ordered Sc3Sn0.5Ge0.5S2 (C2/m, no. 12), +1% [010] uniaxial strain
functional: SevenNet-0 (machine-learned potential)
E(ε) − E(0): 0.346 meV per atom
σ (uniaxial, tension positive): 0.528 GPa

LaZnHfAs3 (P21/m, no. 11), +2.4% [001] uniaxial strain, lateral dimensions fixed
functional: PET-MAD-S 1.6 (machine-learned potential)
E(ε) − E(0): 4.621 meV per atom
σ (uniaxial, tension positive): 2.555 GPa

Mg4NiPtS8 (C2/m, no. 12), +1.6% [100] uniaxial strain, lateral dimensions fixed
functional: PBEsol
E(ε) − E(0): 1.660 meV per atom
σ (uniaxial, tension positive): 1.831 GPa

In3AlNAs3 (P3m1, no. 156), +2.4% equibiaxial strain in (0001)
functional: PBEsol
E(ε) − E(0): 10.46 meV per atom
average in-plane stress (σxx + σyy)/2 (tensile > 0): 2.854 GPa

Ni3Al5 (C2/m), -3% biaxial strain in the (001) plane
functional: EAM (force field)
E(ε) − E(0): 17.47 meV per atom
average in-plane stress (σxx + σyy)/2 (tensile > 0): -7.053 GPa

AgAlS2 (Pna21), -1.5% uniaxial strain along [001]
functional: r2SCAN+SOC
E(ε) − E(0): 1.237 meV per atom
σ (uniaxial, tension positive): -1.220 GPa

Ga6P2AsSb3 (P3m1, no. 156), ε_biax = +2% in the (0001) plane, all other strains zero
functional: PET-MAD-S 1.6 (machine-learned potential)
E(ε) − E(0): 8.560 meV per atom
average in-plane stress (σxx + σyy)/2 (tensile > 0): 2.637 GPa

zinc metagermanate ilmenite, -1.5% equibiaxial strain in (11-20)
functional: rigid-ion Morse (force field)
E(ε) − E(0): 5.288 meV per atom
average in-plane stress (σxx + σyy)/2 (tensile > 0): -5.989 GPa

silver copper sulfide (Cmcm, no. 63), -1% equibiaxial strain in (001)
functional: PBEsol
E(ε) − E(0): 1.997 meV per atom
average in-plane stress (σxx + σyy)/2 (tensile > 0): -1.749 GPa

hexagonal iron germanide (P6/mmm, no. 191), +1.6% [11-20] uniaxial strain
functional: MACE-MPA-0 (machine-learned potential)
E(ε) − E(0): 2.355 meV per atom
σ (uniaxial, tension positive): 3.260 GPa

HfZr2Ag (P4/mmm, no. 123), +2% equibiaxial strain in (110)
functional: PET-MAD-S 1.6 (machine-learned potential)
E(ε) − E(0): 4.226 meV per atom
average in-plane stress (σxx + σyy)/2 (tensile > 0): 1.615 GPa

Sc2Cu2Ga (P4/mbm, no. 127), +2.4% [110] uniaxial strain
functional: PET-OMat-S (machine-learned potential)
E(ε) − E(0): 2.766 meV per atom
σ (uniaxial, tension positive): 2.182 GPa